DFT results

transition-state theory on HSE06-D3(BJ)//r2SCAN+rVV10 run on amorphous SiO2 with 4.1 OH per nm², reaction Ru(tmm)(CO)3 → Ru(tmm)(CO)2* + CO (Ru(tmm)(CO)3 = tricarbonyl(trimethylenemethane)ruthenium) at a full inhibitor layer of (3-aminopropyl)triethoxysilane (bound by APTES + H* → SiC7H18NO2* + C2H6O; 1.4 per nm²), 1.45 nm² cell, gas at 10 Pa (remark: not checked against measurements; from a constrained structure, not a true saddle; one patch of a glass that a learned potential made; the slab has a lower form; with estimated vibrations) finished: log10 of the forward rate constant from the adsorbed state (s⁻¹) at 250 °C = -9.7